Simulation summary

InF (Pbcm) was studied in r²SCAN+rVV10, where its mean atoms-in-molecules (AIM) charge on In equals 0.83 e and its mean atoms-in-molecules (AIM) charge on F equals -0.83 e.

Within r²SCAN+rVV10, Y4GeTe4 (C2/m) is found to have a mean atoms-in-molecules (AIM) charge on Y of 1.80 e, a mean atoms-in-molecules (AIM) charge on Ge of -2.11 e and a mean atoms-in-molecules (AIM) charge on Te of -1.27 e.

Co2CrGe (Fm-3m) was studied in r²SCAN, where its mean atoms-in-molecules (AIM) charge on Co equals -0.33 e, its mean atoms-in-molecules (AIM) charge on Cr equals 0.77 e and its mean atoms-in-molecules (AIM) charge on Ge equals -0.12 e.

Within r²SCAN+rVV10, C14H12CuN4O4 (P2_1/c) is found to have a mean atoms-in-molecules (AIM) charge on Cu of 1.15 e, a mean atoms-in-molecules (AIM) charge on C of 0.56 e, a mean atoms-in-molecules (AIM) charge on O of -1.24 e, a mean atoms-in-molecules (AIM) charge on N of -1.34 e and a mean atoms-in-molecules (AIM) charge on H of 0.12 e.

Within r²SCAN, Sr2Au5Sn3 (Ibam) is found to have a mean atoms-in-molecules (AIM) charge on Sr of 1.47 e, a mean atoms-in-molecules (AIM) charge on Au of -0.83 e and a mean atoms-in-molecules (AIM) charge on Sn of 0.40 e.

Within r²SCAN+rVV10, Na3PaSe4 (Cmmm) is found to have a mean atoms-in-molecules (AIM) charge on Na of 0.86 e, a mean atoms-in-molecules (AIM) charge on Pa of 2.18 e and a mean atoms-in-molecules (AIM) charge on Se of -1.19 e.

Within r²SCAN, K4Ac3BiO8 (R-3m) is found to have a mean atoms-in-molecules (AIM) charge on K of 0.81 e, a mean atoms-in-molecules (AIM) charge on Bi of 1.73 e, a mean atoms-in-molecules (AIM) charge on Ac of 2.16 e and a mean atoms-in-molecules (AIM) charge on O of -1.43 e.

Within r²SCAN+rVV10, K2BaCdAs2 (Pmc2_1) is found to have a mean atoms-in-molecules (AIM) charge on K of 0.73 e, a mean atoms-in-molecules (AIM) charge on Ba of 1.27 e, a mean atoms-in-molecules (AIM) charge on Cd of 0.27 e and a mean atoms-in-molecules (AIM) charge on As of -1.50 e.

K5IO6 (C2/m) was studied in r²SCAN, where its mean atoms-in-molecules (AIM) charge on K equals 0.83 e, its mean atoms-in-molecules (AIM) charge on I equals 3.52 e and its mean atoms-in-molecules (AIM) charge on O equals -1.28 e.

TmPS (Pnma) was studied in r²SCAN, where its mean atoms-in-molecules (AIM) charge on Tm equals 1.90 e, its mean atoms-in-molecules (AIM) charge on P equals -0.58 e and its mean atoms-in-molecules (AIM) charge on S equals -1.32 e.

Within r²SCAN, BaPd2Zn3 (Cmcm) is found to have a mean atoms-in-molecules (AIM) charge on Ba of 1.22 e, a mean atoms-in-molecules (AIM) charge on Pd of -0.71 e and a mean atoms-in-molecules (AIM) charge on Zn of 0.07 e.

Within r²SCAN, Y2PtAg3 (Pmm2) is found to have a mean atoms-in-molecules (AIM) charge on Y of 1.73 e, a mean atoms-in-molecules (AIM) charge on Pt of -1.48 e and a mean atoms-in-molecules (AIM) charge on Ag of -0.66 e.

Ca4MgAg5 (P4/mmm) was studied in r²SCAN, where its mean atoms-in-molecules (AIM) charge on Ca equals 1.33 e, its mean atoms-in-molecules (AIM) charge on Mg equals 1.48 e and its mean atoms-in-molecules (AIM) charge on Ag equals -1.36 e.

CsSrNbO4 (P2_1/m) was studied in r²SCAN, where its mean atoms-in-molecules (AIM) charge on Cs equals 0.88 e, its mean atoms-in-molecules (AIM) charge on Sr equals 1.63 e, its mean atoms-in-molecules (AIM) charge on Nb equals 2.60 e and its mean atoms-in-molecules (AIM) charge on O equals -1.28 e.

Within r²SCAN, ordered Hf0.5Ti0.5Ga (I4_1md) is found to have a mean atoms-in-molecules (AIM) charge on Hf of 1.37 e, a mean atoms-in-molecules (AIM) charge on Ti of 1.24 e and a mean atoms-in-molecules (AIM) charge on Ga of -1.31 e.

Within r²SCAN+rVV10, La6Sn2SbSe3 (C2/m) is found to have a mean atoms-in-molecules (AIM) charge on La of 1.56 e, a mean atoms-in-molecules (AIM) charge on Sn of -1.74 e, a mean atoms-in-molecules (AIM) charge on Sb of -1.64 e and a mean atoms-in-molecules (AIM) charge on Se of -1.42 e.